Calculated properties

| crystal | space group | method | remark | result |
|---|---|---|---|---|
| SrIn3Sn | #63 | r2SCAN | elastically unstable | C11 52.1 GPa; C12 30.1 GPa; C13 39.2 GPa; C22 61.7 GPa; C23 29.6 GPa; C33 46.7 GPa |
| ZrNbCr | Imma | r2SCAN | - | Zr 4d orbital occupancy per atom 2.9; centre of gravity of the occupied Zr 4d states with respect to the Fermi energy -1.34 eV; Nb 4d orbital occupancy per atom 4.4; centre of gravity of the occupied Nb 4d states with respect to the Fermi energy -1.67 eV; Cr 3d orbital occupancy per atom 5.0; centre of gravity of the occupied Cr 3d states with respect to the Fermi energy -1.81 eV |